LDA gives Ba2SrTlO (P4/mmm) a calculated electronic band gap of 0.0 eV.